deformation-type (intrinsic) stacking fault on (111) in a random fcc Cu$_{0.917}$Pd$_{0.083}$ alloy, without solute segregation by r2SCAN (remark: this method missed its lab check) → fault energy 62.4 mJ/m²
hexagonal Sc (P6$_{3}$/mmc), coherent twin boundary on (10-11) by PBEsol on r²SCAN geometries (remark: not checked against measurements) → fault energy 89.0 mJ/m²
AlN (P63mc), I2 stacking fault on (0001), under 3% tensile strain along the plane's normal, counting the work against that constant stress by LDA on r²SCAN geometries (remark: not checked against measurements) → fault energy 136 mJ/m²
ZnO (P63mc), I2 stacking fault on (0001), under 3% compressive strain along the plane's normal, counting the work against that constant stress by HSE06 on r²SCAN geometries (remark: not checked against measurements) → fault energy 106 mJ/m²
GaAs (F-43m), antiphase boundary on (110), after sliding sideways from the ideal structure, under 3% compressive strain along the plane's normal, counting the work against that constant stress by HSE06 on r²SCAN geometries (remark: not checked against measurements) → fault energy 517 mJ/m²
Zr (P63/mmc), inclusion of four cubically stacked layers on (0001), both faces together by RPBE on r²SCAN geometries (remark: not checked against measurements) → fault energy 382 mJ/m²
BAs (F-43m), shifted antiphase boundary on (110) by HSE06 on r²SCAN geometries (remark: not checked against measurements) → fault energy 1542 mJ/m²
cubic InAs (F$\bar{4}$3m), coherent twin boundary on (111), rotation twin, p = 10×10²⁰ cm⁻³ by HSE06 on r²SCAN geometries (remark: not checked against measurements; the cell has little or no gap) → fault energy 13.0 mJ/m²
CdS (P63mc), extrinsic stacking fault on (0001) by HSE06 on r²SCAN geometries (remark: not checked against measurements) → fault energy 18.0 mJ/m²
deformation-type (intrinsic) stacking fault on (111) in a random fcc Cu$_{0.833}$Al$_{0.167}$ alloy, without solute segregation by PBEsol on r²SCAN geometries (remark: the same calculation in r2SCAN missed its lab check) → fault energy -17.2 mJ/m²
AlAs (F-43m), intrinsic stacking fault on (111) by r2SCAN → fault energy 27.1 mJ/m², fault energy before relaxation 27.9 mJ/m²
Ge (P63/mmc), I3 (T2) stacking fault on (0001) by r2SCAN (remark: not checked against measurements) → fault energy -88.6 mJ/m², fault energy before relaxation -84.6 mJ/m²
cubic BN (F$\bar{4}$3m), inclusion of four hexagonally stacked layers on (111), both boundaries taken together by r2SCAN (remark: not checked against measurements) → fault energy 434 mJ/m², fault energy before relaxation 469 mJ/m²
cubic AlSb (F$\bar{4}$3m), coherent twin boundary on (111), rotation twin, 3% tensile strain normal to the plane, including the work done against that constant stress by HSE06 on r²SCAN geometries (remark: not checked against measurements) → fault energy 8.9 mJ/m²
SiC (F-43m), antiphase boundary on (110), after sliding sideways from the ideal structure, with 10×10²⁰ free holes per cm³ by HSE06 on r²SCAN geometries (remark: not checked against measurements; the cell has little or no gap) → fault energy 1861 mJ/m²
CdTe (F-43m), shifted antiphase boundary on (110), after sliding sideways from the ideal structure by LDA on r²SCAN geometries (remark: not checked against measurements) → fault energy 309 mJ/m²